Simulation summary

| formula | space group | case | functional | calculated bandgap [eV] | experiment |
|---|---|---|---|---|---|
| CsRb3Br3I | Amm2 | - | DD-PBE0 | 6.71 | - |
| hexagonal SrIr3B2 | P6/mmm, hexagonal | - | BLYP | 0.00 | - |
| orthorhombic CoNiB2 | Amm2, orthorhombic | at 12 GPa | BEEF-vdW | 0.00 | - |
| CdPdAu6 | I4/mmm | at 2 GPa | DFT-LDA | 0.00 | - |
| Pd2InAl | P63/mmc | - | GGA-PBEsol | 0.00 | - |
| tetragonal PtZn2 | I4/mmm, tetragonal | in the PtAu2 lattice | r²SCAN | 0.00 | - |
| tetragonal RbFe2As2 | I4/mmm, tetragonal | - | HSE | 0.00 | band gap = 0 eV (a metal, no gap) |
| trigonal Cd4SSeTe2 | P3m1, trigonal | - | LDA (VWN) | 0.00 | - |
| tetragonal TiNbCN | P4/mmm, tetragonal | - | r²SCAN | 0.00 | - |
| C49-TiSi2 | - | +1% (100) biaxial strain | r²SCAN | 0.00 | unstrained TiSi2 (C49, Cmcm): band gap = 0 eV (metallic, no gap) |
| ZrScRh10 | C2/m | -1.5% uniaxial strain along [100] | HISS | 0.00 | - |
| Au2Cu2In | C2/m | - | HSE | 0.00 | - |
| orthorhombic CoGe2 | Cmce, orthorhombic | strained +5.4% in shear between [001] and [100] | mBEEF | 0.00 | unstrained CoGe2 (phase not stated): band gap = 0 eV (metallic, no gap) |
| cubic Hg3CdS4 | P-43m, cubic | - | HSE | 0.81 | - |
| Li7O2I3 | I4/mmm | on the lattice of Li7O2Br3 | HSE | 5.35 | - |
| cubic Rb2LiAlCl6 | Fm-3m, cubic | - | CAM-B3LYP | 8.58 | - |
| tetragonal CaHf2Ir2 | I4/mmm, tetragonal | in the CaNb2Ir2 lattice | r2SCAN-L | 0.00 | - |
| orthorhombic Mn2SnSe4 | Cmmm, orthorhombic | - | HSE | 0.80 | - |
| orthorhombic Rb2ZnSe2 | Ibam, orthorhombic | - | HSE | 3.03 | - |
| monoclinic Al2SeSTe | Cc, monoclinic | in the Ga2SeSTe lattice | HSE | 3.44 | - |
| monoclinic Al2In2PAsSb2 | Cm, monoclinic | uniaxial strain ∥ [100]: -1.5% | HSE | 0.45 | - |
| Ag2ZnGeS2Te2 | Fmm2 | on the lattice of Ag2ZnSnS2Te2 | HSE | 0.15 | - |
| CsKLi2Te2 | P4mm | - | WC | 2.19 | - |
| trigonal Ti2Sn3S7Se3 | P3m1, trigonal | uniaxial strain ∥ [11-20]: -1.5% | HSE06+D3(BJ) | 0.55 | - |
| rhombohedral Y6WO12 | R-3, rhombohedral | uniaxial strain ∥ [0001]: -2.4% | DD-RSH-CAM | 5.95 | - |
| MgIn2Se4 | I-42m | +0.8% biaxial strain in the (110) plane | HISS | 2.39 | - |
| GaAl2As3 | P3m1 | +2.4% biaxial strain in the (11-20) plane | HSE | 1.58 | - |
| orthorhombic MnWB4 | Immm, orthorhombic | - | optB88-vdW | 0.00 | - |
| tetragonal InAl4N3As2 | I-4m2, tetragonal | - | r²SCAN | 0.00 | - |
| tetragonal Rh4Co | I4/m, tetragonal | - | r²SCAN | 0.00 | - |
| monoclinic AgMgInS3 | Cm, monoclinic | - | HSE | 1.77 | - |
| hexagonal ZnTi5 | P-6m2, hexagonal | in the MgTi5 lattice | HSEsol | 0.00 | - |